{"compound": "amorphous phase of In-Ga-Zn-O with 1:3:6 cation stoichiometry", "system": "Ga atom (with a share of the trapped electrons; neighbours O at 1.87, 1.87 and 1.94 Å; nearest metal Zn at 2.53 Å; 1.7 Å from the defect) at an O vacancy holding one H (charge -1; as H on metal; the missing O was bonded to 1 Ga and 3 Zn; nearest metals Zn at 1.5 Å, Ga at 1.7 Å, Zn at 2.0 Å, Zn at 2.3 Å and Ga at 3.5 Å)", "method": "DFT (r2SCAN)", "remark": "a learned potential made the glass; metals trap two of the electrons, and in HSE06 such forms are almost never as stable as charge +1", "gain of s electrons in the atom's sphere (relative to the same atom without the defect)": 0.07}
{"compound": "amorphous phase of In-Ga-Zn-O with 2:1:3 cation stoichiometry", "system": "In atom (with a share of the trapped electrons; neighbours O at 2.16, 2.19, 2.25 and 2.35 Å; nearest metal Zn at 2.81 Å; 1.76 Å from the defect) at an O vacancy (charge 0; the missing O was bonded to 2 In and 2 Zn; nearest metals Zn at 1.4 Å, In at 1.8 Å, Zn at 1.9 Å, In at 2.5 Å and In at 3.5 Å)", "method": "DFT (r2SCAN)", "remark": "a learned potential made the glass", "gain of s electrons in the atom's sphere (relative to the same atom without the defect)": 0.11}
{"compound": "amorphous In-Ga-Zn oxide (In:Ga:Zn = 5:1:6)", "system": "In atom (with a share of the trapped electrons; neighbours O at 2.13, 2.24, 2.32 and 2.38 Å; nearest metal In at 2.84 Å; 3.28 Å from the defect) at interstitial H (charge -1; as a hydroxyl; nearest metals In at 2.7 Å, Zn at 2.7 Å, Ga at 2.8 Å, Zn at 2.8 Å and Zn at 3.3 Å)", "method": "DFT (r2SCAN)", "remark": "a learned potential made the glass; it may ionize in a larger cell; metals trap two of the electrons, and in HSE06 such forms are almost never as stable as charge +1", "gain of s electrons in the atom's sphere (relative to the same atom without the defect)": 0.19}
{"compound": "amorphous Ga-Zn oxide (Ga:Zn = 2:1)", "system": "Zn atom (with a share of the trapped electrons; neighbours O at 1.92 and 2.06 Å; nearest metal Zn at 2.42 Å; 1.62 Å from the defect) at an O vacancy (charge 0; the missing O was bonded to 2 Ga and 2 Zn; nearest metals Zn at 1.6 Å, Zn at 1.6 Å, Ga at 1.9 Å, Ga at 2.5 Å and Ga at 3.5 Å)", "method": "DFT (r2SCAN)", "remark": "a learned potential made the glass", "gain of s electrons in the atom's sphere (relative to the same atom without the defect)": 0.12}
{"compound": "non-crystalline Ga2O3", "system": "Ga atom (with a share of the trapped electrons; neighbours O at 1.89, 1.89 and 1.93 Å; nearest metal Ga at 2.54 Å; 4.1 Å from the defect) at interstitial H (charge -1; as a hydroxyl; nearest metals Ga at 2.4 Å, Ga at 2.5 Å, Ga at 2.7 Å, Ga at 2.7 Å and Ga at 2.8 Å)", "method": "DFT (r2SCAN)", "remark": "a learned potential made the glass; metals trap two of the electrons", "gain of s electrons in the atom's sphere (relative to the same atom without the defect)": 0.11}
{"compound": "amorphous In-Zn oxide (In:Zn = 1:3)", "system": "In atom (with a share of the trapped electrons; neighbours O at 2.12, 2.17, 2.19 and 2.29 Å; nearest metal In at 2.88 Å; 2.2 Å from the defect) at an O vacancy holding one H (charge -1; as H on metal; the missing O was bonded to 2 In and 1 Zn; nearest metals Zn at 1.9 Å, In at 2.1 Å, In at 2.2 Å, Zn at 2.6 Å and Zn at 2.9 Å)", "method": "DFT (r2SCAN)", "remark": "a learned potential made the glass; it may ionize in a larger cell; metals trap two of the electrons, and in HSE06 such forms are almost never as stable as charge +1", "gain of s electrons in the atom's sphere (relative to the same atom without the defect)": 0.10}
{"compound": "amorphous phase of In-Ga-Zn-O with 5:1:3 cation stoichiometry", "system": "In atom (with a share of the trapped electrons; neighbours O at 2.08, 2.10, 2.14 and 2.25 Å; nearest metal In at 2.84 Å; 4.87 Å from the defect) at interstitial H (charge -1; as a hydroxyl; nearest metals In at 2.5 Å, In at 2.5 Å, Zn at 2.5 Å, In at 2.6 Å and In at 2.7 Å)", "method": "DFT (r2SCAN)", "remark": "a learned potential made the glass; it may ionize in a larger cell; metals trap two of the electrons, and in HSE06 such forms are almost never as stable as charge +1; includes a lasting rearrangement of the glass", "gain of s electrons in the atom's sphere (relative to the same atom without the defect)": 0.10}
{"compound": "amorphous phase of In-Ga-Zn-O with 2:1:1 cation stoichiometry", "system": "Zn atom (with a share of the trapped electrons; neighbours O at 1.96 and 1.98 Å; H at 2.00 Å; nearest metal Ga at 2.47 Å; 1.53 Å from the defect) at an O vacancy holding one H (charge -1; as H on metal; the missing O was bonded to 1 In, 1 Ga and 1 Zn; nearest metals Zn at 1.5 Å, Ga at 1.8 Å, In at 2.0 Å, Ga at 2.7 Å and Zn at 3.5 Å)", "method": "DFT (r2SCAN)", "remark": "a learned potential made the glass; the structure isn't a minimum in HSE06; it may ionize in a larger cell; metals trap two of the electrons, and in HSE06 such forms are almost never as stable as charge +1", "gain of s electrons in the atom's sphere (relative to the same atom without the defect)": 0.07}
{"compound": "a-In-Zn-O (cation ratio In:Zn = 2:1)", "system": "In atom (with a share of the trapped electrons; neighbours O at 2.12, 2.13, 2.16 and 2.47 Å; nearest metal In at 3.07 Å; 1.64 Å from the defect) at an O vacancy (charge 0; the missing O was bonded to 3 In; nearest metals In at 1.6 Å, In at 2.0 Å, In at 2.1 Å, Zn at 3.6 Å and Zn at 3.6 Å)", "method": "DFT (r2SCAN)", "remark": "a learned potential made the glass", "gain of s electrons in the atom's sphere (relative to the same atom without the defect)": 0.10}
{"compound": "amorphous phase of In-Ga-Zn-O with 1:4:1 cation stoichiometry", "system": "Zn atom (with a share of the trapped electrons; neighbours O at 1.95, 1.98 and 2.02 Å; nearest metal In at 2.63 Å; 2.2 Å from the defect) at an O vacancy holding one H (charge -1; as H on metal; the missing O was bonded to 1 In, 1 Ga and 1 Zn; nearest metals Ga at 1.7 Å, In at 2.0 Å, Zn at 2.2 Å, Ga at 3.2 Å and Ga at 3.7 Å)", "method": "DFT (r2SCAN)", "remark": "a learned potential made the glass; metals trap two of the electrons, and in HSE06 such forms are almost never as stable as charge +1", "gain of s electrons in the atom's sphere (relative to the same atom without the defect)": 0.06}
{"compound": "amorphous In-Ga-Zn oxide (In:Ga:Zn = 1:1:2)", "system": "Ga atom (with a share of the trapped electrons; neighbours O at 1.87, 1.91 and 1.94 Å; nearest metal Zn at 2.46 Å; 1.51 Å from the defect) at an O vacancy with one H 2.1 Å away (charge -1; as H on metal; the missing O was bonded to 1 Ga and 3 Zn; the metals nearest to the vacant site are Ga at 1.5 Å, Zn at 1.7 Å, Zn at 1.8 Å, Zn at 2.0 Å and Zn at 3.3 Å)", "method": "DFT (r2SCAN)", "remark": "a learned potential made the glass; it may ionize in a larger cell; metals trap two of the electrons, and in HSE06 such forms are almost never as stable as charge +1", "gain of s electrons in the atom's sphere (relative to the same atom without the defect)": 0.10}
{"compound": "a-In-Ga-O (cation ratio In:Ga = 2:1)", "system": "In atom (with a share of the trapped electrons; neighbours O at 2.10, 2.15, 2.24 and 2.41 Å; nearest metal In at 2.81 Å; 2.6 Å from the defect) at interstitial H (charge -1; as a hydroxyl; nearest metals Ga at 2.4 Å, In at 2.5 Å, In at 2.6 Å, In at 2.6 Å and In at 2.9 Å)", "method": "DFT (r2SCAN)", "remark": "a learned potential made the glass; it may ionize in a larger cell; metals trap two of the electrons, and in HSE06 such forms are almost never as stable as charge +1", "gain of s electrons in the atom's sphere (relative to the same atom without the defect)": 0.14}